Computed values

We ran DFT-r2SCAN on YGaSi in #109 and found that its interband imaginary permittivity ε″ at 0.5 eV is 72, its interband imaginary permittivity ε″ at 0.75 eV is 53, its interband imaginary permittivity ε″ at 1 eV is 34, its interband imaginary permittivity ε″ at 1.25 eV is 30, its interband imaginary permittivity ε″ at 1.5 eV is 28 and its interband imaginary permittivity ε″ at 2 eV is 22. We ran DFT-r2SCAN on Sr6MgAg2 in Immm and found that its calculated VBM–CBM gap is 0.00 eV. We ran DFT-r2SCAN on CoPSe in #14 and found that its electron m* at 3° relative to the a axis is 0.81 m0, its effective electron mass in the b direction is 0.89 m0 and its electron effective mass in a direction tilted 3 degrees from the perpendicular to the ab plane is 1.6 m0. We ran r2SCAN+rVV10 on C₂₄H₂₄MnN₂O₈ in #2 and found that its magnetic moment at the Mn site is 4.24 μ_B. We ran r2SCAN+U shifted to the HSE06 gap on Li₂MnCl₆ in #14 and found that its calculated E_onset − Eg is 0.07 eV, its photon energy at which the direct absorption coefficient reaches 10 μm⁻¹ is 2.46 eV, its direct optical absorption coefficient α at λ = 589 nm is 0.00 per μm and its photovoltaic efficiency limit of a 0.5 μm film from direct optical transitions is 17.8 %. When RbCd2PuCl8 in P-1 is calculated with r2SCAN+rVV10 shifted to the HSE06 gap, the n(589 nm) at 19° from the a axis is 1.68, the refractive index n at 46° from [010] (λ = 589 nm) is 1.71 and the principal index of refraction at λ = 589 nm with vibration direction 43° from c is 1.73. We ran DFT-r2SCAN on Sc₃Ag₉Zn₂ in #71 and found that its unscreened intraband plasma energy is 4.27 eV, its lowest principal unscreened plasma frequency is 3.83 eV, its lowest plasmon energy is 9.99 eV, its negative of the ratio of the real to the imaginary part of the permittivity at 633 nm is 0.81, its solar absorptance at zero transmittance is 32 % and its T_lum (film thickness 10 nm) is 38 %. When Pd₅PbSb in #123 is calculated with DFT-r2SCAN, the main component Vzz of the EFG tensor at Pb is -1.37 ×10²¹ V/m², the EFG asymmetry (Pb) is 0.00, the main component Vzz of the EFG tensor at Sb is -2.22 ×10²¹ V/m², the EFG asymmetry (Sb) is 0.00, the magnitude of CQ(Sb) is 29.1 MHz and the highest Sb NQR frequency is 8.74 MHz. When Fe₇Sb₁₀O₁₈Br₈ in #2 is calculated with r2SCAN+U+rVV10, the elastic tensor component C45 is 5.4 GPa, the elastic tensor component C46 is -8.0 GPa and the elastic tensor component C56 is -7.4 GPa. We ran DFT-r2SCAN on Nb₄ZnGeC₂ in #187 and found that its σ_abs/V for a small spherical nanoparticle in water at λ = 400–700 nm is 13 μm²/μm³ and its σ_abs/V for a small spherical nanoparticle in water at λ = 700–1350 nm is 5.1 μm²/μm³. When Zr₂Ti₂Co₂In₅ in #10 is calculated with DFT-r2SCAN (remark: metallic, and in good metals electrons carry most of the heat), the B/G is 1.62, the P-wave velocity VP is 4.88 km s⁻¹, the sound velocity vT (shear mode) is 2.84 km s⁻¹, the mean sound velocity vm is 3.15 km s⁻¹, the Debye temp. is 350 K and the κph,min is 0.82 W m-1 K-1. When K3BAs2 in C2/c is calculated with r2SCAN+rVV10, the elastic tensor component C11 is 35.4 GPa, the elastic tensor component C12 is 12.0 GPa, the elastic tensor component C13 is 16.7 GPa, the elastic tensor component C22 is 31.2 GPa, the elastic tensor component C23 is 13.1 GPa and the elastic tensor component C33 is 33.8 GPa. We ran DFT-r2SCAN on antipolar orthorhombic ZrO₂ and found that its number of 4d electrons per zirconium atom in filled states is 1.7, its occupied Zr 4d band center relative to the valence band maximum is -3.20 eV, its number of 2p electrons per oxygen atom in filled states is 4.9 and its occupied O 2p band center relative to the valence band maximum is -2.18 eV. When mückeite (BiCuNiS₃) is calculated with r2SCAN + spin-orbit coupling, the spin splitting of the valence band is 7 meV, the linear spin-splitting coefficient for holes is 0.16 eV Å and the conduction-band spin splitting is 43 meV. We ran DFT-r2SCAN on CaNpO₂Br in #11 and found that its volume per atom is 21.6 Å³/atom. When Fe₃Pd₄ in #12 is calculated with DFT-r2SCAN, the elastic tensor component C44 is 83.1 GPa, the elastic tensor component C55 is 58.6 GPa, the elastic tensor component C66 is 82.0 GPa, the elastic tensor component C15 is -22.4 GPa, the elastic tensor component C25 is -11.7 GPa and the elastic tensor component C35 is 25.3 GPa. We ran DFT-r2SCAN on Zr₂ZnAs in #38 and found that its number of 4d electrons per zirconium atom in filled states is 3.3, its centre of gravity of the occupied Zr 4d states with respect to the Fermi energy is -1.98 eV, its number of 3d electrons per zinc atom in filled states is 9.9, its centre of gravity of the occupied Zn 3d states with respect to the Fermi energy is -7.61 eV, its number of 4s electrons per arsenic atom in filled states is 1.5 and its centre of gravity of the occupied As 4s states with respect to the Fermi energy is -12.34 eV. When CuInGa₄Se₈ in #111 is calculated with r2SCAN+rVV10, the dNN(Ga–Se) is 2.39 Å, the dNN(Cu–Se) is 2.41 Å and the dNN(In–Se) is 2.59 Å. When Co₂Zn in #139 is calculated with DFT-r2SCAN, the saturation magnetization is 1.10 T and the Fermi-level spin polarization is -43 %. When Cs2GeF4 in P21/m is calculated with DFT-r2SCAN, the electron band mass is 2.00 m0. We ran DFT-r2SCAN on Zr₃CBi in #65 and found that its interband imaginary permittivity ε″ at 3 eV is 12 and its interband imaginary permittivity ε″ at 5 eV is 11. We ran r2SCAN+U on BiFeIn₂O₆ in #146 and found that its hole effective mass in the ab plane is 2.4 m0 and its effective hole mass along the crystallographic c axis is 4.2 m0. When KCuRhBr₆ in #5 is calculated with r2SCAN+rVV10, the ΔE_hull is 62 meV/atom, the E_coh is 2.97 eV/atom and the D_calc is 4.30 g/cm^3. When TlAcMnSe₃ in #11 is calculated with r2SCAN+rVV10, the number of 5f electrons per actinium atom in filled states is 0.5, the occupied Ac 5f band center relative to the valence band maximum is -2.28 eV, the number of 4p electrons per selenium atom in filled states is 4.7 and the occupied Se 4p band center relative to the valence band maximum is -1.98 eV. We ran DFT-r2SCAN on HfZrFeCu in #216 and found that its ΔEf is -0.09 eV/atom. We ran DFT-r2SCAN on the 99Ru Mössbauer spectrum of Mg₃Ru₃Ge₂Si in #189 and found that its isomer shift at Ru nuclei with respect to a metallic Ru absorber is -0.49 mm/s, its Ru quadrupole coupling constant is 0.40 mm/s, its main component Vzz of the EFG tensor at Ru is 5.19 ×10²¹ V/m² and its EFG asymmetry (Ru) is 0.07. We ran r2SCAN+rVV10 on Cs₃Zr₂P₅S₁₈ in #9 and found that its dNN(P–S) is 1.96 Å, its dNN(Zr–S) is 2.58 Å and its dNN(Cs–S) is 3.50 Å. When NpOF in #59 is calculated with DFT-r2SCAN, the density of states effective mass for electrons is 6.9 m0, the Nc at 300 K is 4.5e+20 per cm³, the CB1–CB2 separation within the CBM spin channel is 0.19 eV, the hole effective mass is 23 m0, the hole density-of-states effective mass is 24 m0 and the effective density of states in the valence band at 300 K is 3e+21 per cm³. When V₂IrGa in #71 is calculated with DFT-r2SCAN, the unscreened intraband plasma energy is 3.39 eV, the lowest principal unscreened plasma frequency is 2.33 eV, the lowest plasmon energy is 20.49 eV, the solar absorptance at zero transmittance is 43 %, the T_lum (film thickness 10 nm) is 18 % and the spectral width of the hyperbolic regime is 0.00 eV. When Cs2ZnNiF6 in R-3m is calculated with DFT-HSE06, the maximum magnitude of the atomic-sphere moment μ(Ni) is 1.77 μ_B. When NbVCrMn in #216 is calculated with DFT-r2SCAN, the saturation magnetization is 0.15 T and the Fermi-level spin polarization is -59 %. We ran r2SCAN+rVV10 on BaAl₂As₂ in #14 and found that its modulus of elasticity in shear is 28.4 GPa, its modulus of elasticity in tension is 70.4 GPa, its Poisson's ratio ν is 0.24, its D_calc is 4.39 g/cm^3, its bulk modulus −V(∂P/∂V) is 44.3 GPa and its elastic anisotropy index Aᵁ is 0.99.